First-principles data

With LDA, we obtain for the (0001) surface of Ta2Co3Au2 (space group R-3m) (6.6 Å film) an average DOS within approximately ±0.2 eV of the Fermi level of 1.009 states/eV per atom, a DOS spin polarization near E_F of -26.73 % and a maximum spin magnetic moment on a single atom of 0.785 Bohr magnetons.
With HSEsol, we obtain for a (100) slab of InBaP (approximately 8 Å thick, indexed in the ordered unit cell, with Sr on the outermost Ba sites) (remark: doubtful) an average DOS within approximately ±0.2 eV of the Fermi level of 0.228 states/eV per atom.
Calculations on Al4Pt2RhRu (space group P4mm) with PBEsol yield an average DOS within approximately ±0.2 eV of the Fermi level of 0.275 states/eV per atom, a Hill shear modulus of 76.74 GPa, a Young's modulus (Voigt–Reuss–Hill average) of 205.2 GPa, a C11 of 264.0 GPa, a C12 of 217.8 GPa and a C13 of 136.7 GPa.
Calculations on the (001) face of PtRuTa2 (space group C2/m) (film 14.5 angstroms in thickness) with HISS+SOC yield an average DOS within approximately ±0.2 eV of the Fermi level of 0.497 states/eV per atom.
With vdW-DF2, we obtain for the (101) face of AuRu2Ti3 (space group P4/mmm) (film 11.6 angstroms in thickness) an average DOS within approximately ±0.2 eV of the Fermi level of 0.867 states/eV per atom.
Calculations on In7Mg2 (space group P-31m) with r2SCAN (remark: doubtful: the k-mesh, or the interpolation on it, may be too coarse) yield an average DOS within approximately ±0.2 eV of the Fermi level of 0.264 states/eV per atom.
With r²SCAN+SOC, we obtain for the (101) face of Ru3Nb2Ti (space group P4/mmm) (film 11.6 angstroms in thickness) an average DOS within approximately ±0.2 eV of the Fermi level of 0.609 states/eV per atom.
Calculations on Zn2ScLa (space group P4/mmm) with PBEsol yield an average DOS within approximately ±0.2 eV of the Fermi level of 1.029 states/eV per atom and a mean Fermi speed of 2.752 10⁵ m/s.
With r2SCAN, we obtain for NiMnCaP2 (space group I-4m2) (remark: doubtful: it relaxed to a cell whose proportions differ from the given one's by over 8%) an average DOS within approximately ±0.2 eV of the Fermi level of 0.426 states/eV per atom, a Hill shear modulus of 53.15 GPa, a Young's modulus (Voigt–Reuss–Hill average) of 133.4 GPa, a C11 of 241.8 GPa, a C12 of 72.19 GPa and a C13 of 57.35 GPa.
Calculations on the (11-20) face of YLaP2 (space group R-3m) (film 10.2 angstroms in thickness) with MS-PBEl yield an average DOS within approximately ±0.2 eV of the Fermi level of 0.248 states/eV per atom.
Calculations on the (110) face of monoclinic Pt3Si (film 13.6 angstroms in thickness) with r2SCAN yield an average DOS within approximately ±0.2 eV of the Fermi level of 0.469 states/eV per atom.
With rVV10, we obtain for the (100) surface of CaRh2GeP (space group I4mm) (4.0 Å film) an average DOS within approximately ±0.2 eV of the Fermi level of 0.550 states/eV per atom.
With HSE06, we obtain for the (001) surface of MgPd2As (space group Pnma) (11.2 Å film) an average DOS within approximately ±0.2 eV of the Fermi level of 0.367 states/eV per atom.
Calculations on the (001) face of Al2Zn2Au5 (space group C2/m) (film 15.5 angstroms in thickness) with HSE12s yield an average DOS within approximately ±0.2 eV of the Fermi level of 0.218 states/eV per atom.
With r²SCAN+SOC, we obtain for the (001) face of RhTi3 (space group Cmcm) (film 8.8 angstroms in thickness) an average DOS within approximately ±0.2 eV of the Fermi level of 1.135 states/eV per atom.
With PBEsol, we obtain for the (110) face of Ag2YLa (space group P4/mmm) (film 10.3 angstroms in thickness) an average DOS within approximately ±0.2 eV of the Fermi level of 1.053 states/eV per atom.
With PBEsol, we obtain for the (100) face of Ag2Au (space group Immm) (film 8.5 angstroms in thickness) (remark: doubtful) an average DOS within approximately ±0.2 eV of the Fermi level of 0.310 states/eV per atom.
Calculations on In8Sr (space group I4/mmm) with LDA yield an average DOS within approximately ±0.2 eV of the Fermi level of 0.433 states/eV per atom.
With r2SCAN, we obtain for a (11-20) slab of InAuSc (with a thickness of about 9 Å) an average DOS within approximately ±0.2 eV of the Fermi level of 0.873 states/eV per atom.
Calculations on the (100) face of AuPd4Sc (space group Cmmm) (film 4.0 angstroms in thickness) with PBEsol yield an average DOS within approximately ±0.2 eV of the Fermi level of 0.456 states/eV per atom.
Calculations on the (001) face of RhMo5Nb6 (space group Immm) (film 6.8 angstroms in thickness) with r2SCAN yield an average DOS within approximately ±0.2 eV of the Fermi level of 1.144 states/eV per atom.
With LDA, we obtain for In2ScSe4 (space group R-3m) an average DOS within approximately ±0.2 eV of the Fermi level of 0.507 states/eV per atom.
With HSE12, we obtain for the (11-20) face of Zr4CN3 (space group P-3m1) (film 8.0 angstroms in thickness) an average DOS within approximately ±0.2 eV of the Fermi level of 0.383 states/eV per atom.
With rev-vdW-DF2, we obtain for the (010) face of PdSr3Ba2 (space group Immm) (film 11.9 angstroms in thickness) an average DOS within approximately ±0.2 eV of the Fermi level of 0.922 states/eV per atom.